Computed values

Formula & Symmetry & Case & Theory & Remark & Result \\
\hline
clean (100) facet of MgO & - & ordered monolayer of the alcohol C8H18O (R-OH → RO* + H*, R = octyl, H* on a surface anion), grafting density 3.25 molecules/nm², 2 per simulation cell & rev-vdW-DF2 & protons moved, so the layer isn't quite the equation's product & number of gauche bonds in the tails 0 per cell; mean number of bonds to the surface 1 per molecule; mean bond length from the molecule's O to the surface's Mg 2.08 Å \\
Ga$_{2}$O$_{3}$ & C2/m, No. 12 & decohesion at a (100) layer of interstitial hydrogen atoms, β-Ga2O3 prototype (b shortest, a longest, β = 104°), H density 11.29 per nm² = 2 per in-plane primitive cell, neutral cell, interplanar spacing at the cut 1.83 Å, symmetric O termination & r2SCAN meta-GGA & the guests' form in the crystal is probably only metastable; on a k-mesh that may miss the band edges & theoretical band gap (rigidly separated, far apart) 2.71 eV \\
amorphous HfO2 on amorphous InGaZn4O7 & - & O vacancy with 2 N in place of 2 O beside it (charge +6; 1.3 Å into the amorphous InGaZn4O7 from the interface; nearest its centre are N at 1.5 Å, N at 1.9 Å and O at 1.9 Å) in a stack & PBEsol on HSE06 geometries & atoms' shifts narrowly missed their lab check; one small model of the interface; includes a wider rearrangement of the stack; an unsure alignment; atoms move off their sites; the defect has rebonded away from its first site & initial-state O 1s binding-energy shift caused by the defect (one atom 1.9 Å from the defect's centre) 3.87 eV; initial-state Ga 2p binding-energy shift caused by the defect (one atom 2.0 Å from the defect's centre) 1.25 eV; initial-state O 1s binding-energy shift caused by the defect (one atom 2.1 Å from the defect's centre) 3.07 eV; initial-state Zn 2p binding-energy shift caused by the defect (one atom 2.5 Å from the defect's centre) 0.74 eV; initial-state O 1s binding-energy shift caused by the defect (one atom 2.6 Å from the defect's centre) 0.27 eV; initial-state Zn 2p binding-energy shift caused by the defect (one atom 2.8 Å from the defect's centre) 0.59 eV \\
the reaction CoCp(CO)2* → CoCp(CO)* + CO* on Si-terminated CoSi2(111) precovered with 2.7 N(CH3)2 per nm² & - & 1.49 nm² cell & harmonic transition-state theory on r2SCAN+rVV10//rev-vdW-DF2 & the same calculation in rev-vdW-DF2 missed its lab check on clean surfaces' barriers; may be too fast, as any rise to the separated fragments isn't counted & log10 of the forward rate constant in s⁻¹ (200 °C) 9.7; log10 of the forward rate constant in s⁻¹ (300 °C) 10.3; log10 of the forward rate constant in s⁻¹ (400 °C) 10.7; log10 of the reaction probability per collision from the gas (300 °C, if the layer doesn't block it) 0.0 \\
wurtzite AlN & P63mc & Y on Al's site next to Zr on Al's site, charge -1, spin 1, about Cs symmetry, nucleus: Al with 4 N at 1.88 to 1.90 Å, 5.41 Å from the atom with the most spin, mean of 2 alike & PBEsol on HSE06 geometries & sensitive to the k-mesh; the isotropic part lacks core polarization & isotropic ²⁷Al hyperfine coupling a 3.94 MHz; axial ²⁷Al hyperfine coupling b (A∥ = a + 2b) 0.27 MHz \\
wet-etch step in which H$_{3}$PO$_{4}$ in water breaks the Si-O bond of the SiO$_{2}$ cluster model SiF$_{3}$-OSi(OH)$_{3}$ & - & extra explicit waters: 4, etchant: 1 M, mechanism: associative & ωB97M-V/SMD//B3LYP-D4 & this method missed its lab check & Gibbs energy of the third intermediate relative to the separated reactants (adduct, 25 °C) 15.0 kJ/mol; Gibbs energy of the fourth intermediate relative to the separated reactants (adduct, 25 °C) 36.0 kJ/mol; Gibbs energy of the product complex relative to the separated reactants (25 °C) 17.7 kJ/mol \\
cubic diamond (C) & - & carbon self-interstitial, charge +1, D2 but nearly D2d symmetry, local vibrational mode: the 2nd highest of 2 & PBEsol at r2SCAN's lattice & - & harmonic wavenumber 1514 cm-1 \\
TaNI$_{3}$(ads) → TaNI$_{2}$(ads) + I(ads) on ε-TaN(10$\bar{1}$1) (N termination) & - & - & harmonic transition-state theory on RPBE//rev-vdW-DF2 & the saddle has no imaginary mode on a rigid slab & log10 of the forward rate constant in s⁻¹ (200 °C) 12.3; log10 of the forward rate constant in s⁻¹ (300 °C) 12.3; log10 of the forward rate constant in s⁻¹ (400 °C) 12.3; log10 of the backward rate constant in s⁻¹ (300 °C, per site at unit coverages) 7.2 \\
tetragonal polymorph of Hf$_{0.5}$Zr$_{0.5}$O$_{2}$ (P42/nmc) with 3.12% of its cation sites taken by Sr and 3.12% by W & - & zero stress, one Hf$_{15}$Zr$_{15}$SrWO$_{64}$ special quasirandom structure (SQS) & HSE06 hybrid DFT & not checked against measurements; the tetragonal cell is distorted, and is tetragonal only on average & shortest edge of the pseudocubic cell 5.086 Å; middle edge of the pseudocubic cell 5.101 Å; longest edge of the pseudocubic cell 5.221 Å \\
borosilicate glass (BSG) with 4 B atoms per 15 Si atoms (Si$_{30}$B$_{8}$O$_{72}$ cell) & - & one NH3 molecule, guest in the most stable position of one cell, its centre 2.13 Å from the nearest atom of the empty glass, nearest guest–host pair N–B at 1.64 Å & PBE0-D3(BJ) on r2SCAN+rVV10 geometries & not checked against measurements; the glass is a bond-switching model & solution energy (from the free gas, negative if bound) -1.06 eV \\
zinc-blende BP & F-43m & interstitial Au, in the growth that favours it most, with chemical potentials relative to the elements of 0 eV for Au & r2SCAN with HSE06 band edges & a lower state may be missing; not converged with the cell's size; not checked against measurements & formation energy with Fermi level at valence band top (charge -1) 11.00 eV \\
Ta & Im-3m & interstitial Zn & r2SCAN meta-GGA & not checked against measurements & solution energy (against bulk Zn) 3.71 eV \\